First-principles data

C₂₀H₁₄F₂ (space group P2₁/c) was studied in r2SCAN+rVV10, where its field gradient Vzz (F) equals 27.0 ×10²¹ V/m² and its field gradient's asymmetry (F) equals 0.16.

Within DFT-r2SCAN, Fr3BiF6 (space group P21/c) is found to have a field gradient Vzz (Bi) of 2.76 ×10²¹ V/m², a field gradient's asymmetry (Bi) of 0.43, a quadrupole coupling size (Bi) of 28.2 MHz and a highest NQR line (Bi) of 4.63 MHz.

BaO₆WZr (space group P-31c) was studied in DFT-r2SCAN, where its field gradient Vzz (Ba) equals -4.43 ×10²¹ V/m², its field gradient's asymmetry (Ba) equals 0.00, its quadrupole coupling size (Ba) equals 25.3 MHz, its highest NQR line (Ba) equals 12.6 MHz, its field gradient Vzz (Zr) equals 2.12 ×10²¹ V/m² and its field gradient's asymmetry (Zr) equals 0.00.

Within DFT-r2SCAN, scheelite-type yttrium vanadate is found to have a field gradient Vzz (Y) of -3.49 ×10²¹ V/m², a field gradient's asymmetry (Y) of 0.00, a field gradient Vzz (V) of 5.04 ×10²¹ V/m², a field gradient's asymmetry (V) of 0.00, a quadrupole coupling size (V) of 6.34 MHz and a highest NQR line (V) of 1.36 MHz.

LaMg2CrN4 (space group Pmn21) was studied in DFT-r2SCAN, where its field gradient Vzz (La) equals 8.66 ×10²¹ V/m², its field gradient's asymmetry (La) equals 0.39, its quadrupole coupling size (La) equals 43.1 MHz, its highest NQR line (La) equals 9.10 MHz, its field gradient Vzz (Mg) equals -0.83 ×10²¹ V/m² and its field gradient's asymmetry (Mg) equals 0.73.

I₇La₃S (space group P3m1) was studied in r2SCAN+rVV10, where its field gradient Vzz (La) equals -4.61 ×10²¹ V/m², its field gradient's asymmetry (La) equals 0.89, its quadrupole coupling size (La) equals 23.0 MHz, its highest NQR line (La) equals 4.51 MHz, its field gradient Vzz (S) equals 0.68 ×10²¹ V/m² and its field gradient's asymmetry (S) equals 0.00.

Within r2SCAN+rVV10, GeSe₅Sr₂Te (space group Cmc2₁) is found to have a field gradient Vzz (Ge) of 5.99 ×10²¹ V/m², a field gradient's asymmetry (Ge) of 0.70, a quadrupole coupling size (Ge) of 28.4 MHz, a highest NQR line (Ge) of 4.53 MHz, a field gradient Vzz (Te) of -58.7 ×10²¹ V/m² and a field gradient's asymmetry (Te) of 0.07.

Within r2SCAN+U, Cu₂F₇KTl₂ (space group I4/mmm) is found to have a field gradient Vzz (K) of -0.106 ×10²¹ V/m², a field gradient's asymmetry (K) of 0.00, a quadrupole coupling size (K) of 0.155 MHz, a highest NQR line (K) of 0.078 MHz, a field gradient Vzz (Tl) of -0.23 ×10²¹ V/m² and a field gradient's asymmetry (Tl) of 0.00.

Within DFT-r2SCAN, C₃Hf₄Nb₂P₃ (space group C2/c) is found to have a field gradient Vzz (Nb) of 1.13 ×10²¹ V/m², a field gradient's asymmetry (Nb) of 0.79, a quadrupole coupling size (Nb) of 8.74 MHz and a highest NQR line (Nb) of 1.38 MHz.

Within DFT-r2SCAN, Ga₉In₂Sn (space group P4/mmm) is found to have a field gradient Vzz (In) of -0.28 ×10²¹ V/m², a field gradient's asymmetry (In) of 0.00, a quadrupole coupling size (In) of 5.20 MHz, a highest NQR line (In) of 0.867 MHz, a field gradient Vzz (Sn) of -0.84 ×10²¹ V/m² and a field gradient's asymmetry (Sn) of 0.00.

Within r2SCAN+rVV10, Mg₂P₂Se₆ (space group R-3) is found to have a field gradient Vzz (Mg) of -0.21 ×10²¹ V/m², a field gradient's asymmetry (Mg) of 0.00, a quadrupole coupling size (Mg) of 1.01 MHz, a highest NQR line (Mg) of 0.303 MHz, a field gradient Vzz (P) of -0.122 ×10²¹ V/m² and a field gradient's asymmetry (P) of 0.00.

Within r2SCAN+rVV10, Bi₃Pd₂Sr₃ (space group Cmcm) is found to have a field gradient Vzz (Pd) of 4.65 ×10²¹ V/m², a field gradient's asymmetry (Pd) of 0.72, a quadrupole coupling size (Pd) of 74.1 MHz and a highest NQR line (Pd) of 20.5 MHz.

Within DFT-r2SCAN, SrY4Rh5 (space group P4/mmm) is found to have a field gradient Vzz (Sr) of -3.98 ×10²¹ V/m², a field gradient's asymmetry (Sr) of 0.00, a quadrupole coupling size (Sr) of 29.3 MHz and a highest NQR line (Sr) of 4.89 MHz.

Within r2SCAN+U, Ag₂CaCoF₆ (space group P2₁/c) is found to have a field gradient Vzz (Co) of 9.54 ×10²¹ V/m², a field gradient's asymmetry (Co) of 0.10, a quadrupole coupling size (Co) of 96.9 MHz and a highest NQR line (Co) of 20.7 MHz.

Within DFT-r2SCAN, PtYZr (space group Pnma) is found to have a field gradient Vzz (Y) of -2.93 ×10²¹ V/m², a field gradient's asymmetry (Y) of 0.27, a field gradient Vzz (Zr) of 5.35 ×10²¹ V/m², a field gradient's asymmetry (Zr) of 0.30, a quadrupole coupling size (Zr) of 22.8 MHz and a highest NQR line (Zr) of 6.72 MHz.

AlCu₂S₄Sr (space group I-42m) was studied in DFT-r2SCAN, where its field gradient Vzz (Sr) equals 0.06 ×10²¹ V/m², its field gradient's asymmetry (Sr) equals 0.00, its quadrupole coupling size (Sr) equals 0.431 MHz, its highest NQR line (Sr) equals 0.072 MHz, its field gradient Vzz (Cu) equals 1.61 ×10²¹ V/m² and its field gradient's asymmetry (Cu) equals 0.00.

Within r2SCAN+rVV10, BrCdCl₂Tl (space group Cmcm) is found to have a field gradient Vzz (Tl) of -3.77 ×10²¹ V/m², a field gradient's asymmetry (Tl) of 0.79, a field gradient Vzz (Cd) of -17.8 ×10²¹ V/m², a field gradient's asymmetry (Cd) of 0.01, a field gradient Vzz (Br) of -21.7 ×10²¹ V/m² and a field gradient's asymmetry (Br) of 0.03.

As₂OSeSr₅ (space group Cmc2₁) was studied in r2SCAN+rVV10, where its field gradient Vzz (O) equals 2.30 ×10²¹ V/m², its field gradient's asymmetry (O) equals 0.61, its quadrupole coupling size (O) equals 1.43 MHz, its highest NQR line (O) equals 0.403 MHz, its field gradient Vzz (Se) equals -1.45 ×10²¹ V/m² and its field gradient's asymmetry (Se) equals 0.83.

Within r2SCAN+U, AcCr₂LaO₈ (space group I-4m2) is found to have a field gradient Vzz (La) of -2.24 ×10²¹ V/m², a field gradient's asymmetry (La) of 0.00, a quadrupole coupling size (La) of 11.2 MHz, a highest NQR line (La) of 2.39 MHz, a field gradient Vzz (Ac) of -1.03 ×10²¹ V/m² and a field gradient's asymmetry (Ac) of 0.00.

Ni₂SbSe₃ (space group R-3m) was studied in r2SCAN+rVV10, where its field gradient Vzz (Sb) equals -3.42 ×10²¹ V/m², its field gradient's asymmetry (Sb) equals 0.00, its quadrupole coupling size (Sb) equals 44.9 MHz, its highest NQR line (Sb) equals 13.5 MHz, its field gradient Vzz (Se) equals 4.86 ×10²¹ V/m² and its field gradient's asymmetry (Se) equals 0.57.

Rh₂TaTi₃ (space group P4/mmm) was studied in DFT-r2SCAN, where its field gradient Vzz (Ta) equals 27.9 ×10²¹ V/m², its field gradient's asymmetry (Ta) equals 0.00, its quadrupole coupling size (Ta) equals 2139 MHz, its highest NQR line (Ta) equals 458 MHz, its field gradient Vzz (Rh) equals -5.76 ×10²¹ V/m² and its field gradient's asymmetry (Rh) equals 0.00.

Within DFT-r2SCAN, NbRhTa₂ (space group P4/mmm) is found to have a field gradient Vzz (Ta) of 3.70 ×10²¹ V/m², a field gradient's asymmetry (Ta) of 0.00, a quadrupole coupling size (Ta) of 284 MHz, a highest NQR line (Ta) of 60.8 MHz, a field gradient Vzz (Nb) of 9.39 ×10²¹ V/m² and a field gradient's asymmetry (Nb) of 0.00.

AcNbO₄ (space group I4₁/a) was studied in DFT-r2SCAN, where its field gradient Vzz (Ac) equals -14.7 ×10²¹ V/m², its field gradient's asymmetry (Ac) equals 0.00, its field gradient Vzz (Nb) equals 6.55 ×10²¹ V/m², its field gradient's asymmetry (Nb) equals 0.00, its quadrupole coupling size (Nb) equals 50.7 MHz and its highest NQR line (Nb) equals 8.44 MHz.

Within DFT-r2SCAN, Co₂In₄La₃ (space group P-6) is found to have a field gradient Vzz (La) of 2.79 ×10²¹ V/m², a field gradient's asymmetry (La) of 0.26, a quadrupole coupling size (La) of 13.9 MHz and a highest NQR line (La) of 2.96 MHz.